RbBa₃O₂ in Cmcm by DFT (r2SCAN) → volumetric mass density 2.69 g/cm3, E_hull (compound itself excluded from the hull) 45 meV per atom, cohesive energy (E_coh) 3.89 eV atom⁻¹, electronic density of states at the Fermi level N(EF) 0.53 per eV per atom
KBa₃Hf₂Nb₂O₁₂ in P4̄m2 by DFT (r2SCAN) → volumetric mass density 7.06 g/cm3, E_hull (compound itself excluded from the hull) 19 meV per atom, cohesive energy (E_coh) 6.63 eV atom⁻¹, electronic density of states at the Fermi level N(EF) 0.20 per eV per atom
Hg2TaNbH2S4 in P3m1 by r2SCAN+rVV10 → volumetric mass density 7.66 g/cm3, E_hull (compound itself excluded from the hull) 13 meV per atom, cohesive energy (E_coh) 4.15 eV atom⁻¹
2H-barium cobaltite in P6₃/mmc by r2SCAN+U → volumetric mass density 6.13 g/cm3, E_hull (compound itself excluded from the hull) -28 meV per atom; vs experiment: density 6.1 g/cm³ (BaNiO3 type)
V₄Mo₃ in R3̄ by DFT (r2SCAN) → volumetric mass density 8.20 g/cm3, E_hull (compound itself excluded from the hull) 19 meV per atom, cohesive energy (E_coh) 5.19 eV atom⁻¹, electronic density of states at the Fermi level N(EF) 0.91 per eV per atom
Mo₃NiB₃ in Cmcm by DFT (r2SCAN) → volumetric mass density 8.78 g/cm3, E_hull (compound itself excluded from the hull) -3 meV per atom, cohesive energy (E_coh) 6.24 eV atom⁻¹, electronic density of states at the Fermi level N(EF) 0.35 per eV per atom
Tl3HgO4 in Pm-3m by DFT (r2SCAN) → volumetric mass density 11.62 g/cm3, cohesive energy (E_coh) 2.71 eV atom⁻¹, electronic density of states at the Fermi level N(EF) 0.342 per eV per atom
CdGe₆Te₇ in R3m by r2SCAN+rVV10 → volumetric mass density 6.13 g/cm3, cohesive energy (E_coh) 3.17 eV atom⁻¹
KMg2BiSe in Cmcm by r2SCAN+rVV10 → volumetric mass density 4.12 g/cm3, E_hull (compound itself excluded from the hull) 27 meV per atom, cohesive energy (E_coh) 2.90 eV atom⁻¹
BiHgSe in P3̄m1 by r2SCAN+rVV10 → volumetric mass density 8.37 g/cm3, E_hull (compound itself excluded from the hull) 182 meV per atom, cohesive energy (E_coh) 2.06 eV atom⁻¹, electronic density of states at the Fermi level N(EF) 0.09 per eV per atom
ZnBeS₂ in Pmc2₁ by DFT (r2SCAN) → volumetric mass density 3.41 g/cm3, E_hull (compound itself excluded from the hull) 26 meV per atom, cohesive energy (E_coh) 3.87 eV atom⁻¹
K4(O2)F2 in Cmmm by r2SCAN+rVV10 → volumetric mass density 2.15 g/cm3, E_hull (compound itself excluded from the hull) 159 meV per atom, cohesive energy (E_coh) 3.33 eV atom⁻¹
YbS₂ in Pa3̄ by DFT (r2SCAN) → volumetric mass density 5.63 g/cm3, E_hull (compound itself excluded from the hull) 200 meV per atom, cohesive energy (E_coh) 4.18 eV atom⁻¹
zircon-type titanium orthosilicate by r2SCAN+U → volumetric mass density 3.99 g/cm3
NaC₄ in Pmma by r2SCAN+rVV10 → volumetric mass density 2.27 g/cm3, E_hull (compound itself excluded from the hull) 73 meV per atom, cohesive energy (E_coh) 6.32 eV atom⁻¹, electronic density of states at the Fermi level N(EF) 0.25 per eV per atom
Cd₅Si₂As₆ in P2₁2₁2₁ by r2SCAN+rVV10 → volumetric mass density 5.62 g/cm3, E_hull (compound itself excluded from the hull) 100 meV per atom, cohesive energy (E_coh) 2.74 eV atom⁻¹